Calculated properties

r²SCAN gives oxygen vacancy (V_O) close to the interface between amorphous Al₂O₃ and amorphous InGa₃Zn₂O₈ (2.0 Å into the amorphous Al2O3 from interface 1) (remark: one site in one model; one charge is only metastable; includes a wider rearrangement of the stack; an unsure charge correction; a lower structure may be missing; the same calculation in HSE06 missed its lab check) a Fermi level above the amorphous InGa₃Zn₂O₈ VBM at which charge states +2 and +1 have equal formation energy of 3.15 eV and a Fermi level above the amorphous InGa₃Zn₂O₈ VBM at which charge states +2 and 0 have equal formation energy of 2.41 eV.
TASK predicts that oxygen vacancy (V_O) close to the interface between amorphous HfO₂ and amorphous InGa₃Zn₂O₈ (0.1 Å into the amorphous HfO2 from interface 2) (remark: one site in one model; one charge is only metastable; the defect moves or rebonds away from this site; a lower structure may be missing; the same calculation in HSE06 missed its lab check) has a Fermi level above the amorphous InGa₃Zn₂O₈ VBM at which charge states +2 and +1 have equal formation energy of 4.25 eV and a Fermi level above the amorphous InGa₃Zn₂O₈ VBM at which charge states +2 and 0 have equal formation energy of 3.09 eV.